{"compound": "NiIr₂ intermetallic", "space_group": "#164", "method": "PBEsol", "average volume per atom [Å³/atom]": 13.0}
{"compound": "Hf5TiMo2Ga4", "space_group": "Cm", "method": "r2SCAN+SOC", "near-Fermi-level density of states (DOS, window half-width ≈ 0.4 eV) [states/eV per atom]": 0.389, "ΔH_mix relative to Ti₃MoGa₂ (Cmmm) and Hf₃MoGa₂ (Cmmm) [meV atom⁻¹]": 19.68}
{"compound": "SrCaS2O8", "space_group": "R-3", "method": "SevenNet-0 (machine-learned potential)", "formation energy from the elements [eV/atom]": -2.22}
{"compound": "CaWO4", "space_group": "I41/a", "system": "+1.5% biaxial strain in the (001) plane", "method": "r2SCAN", "computed direct band gap [eV]": 4.617}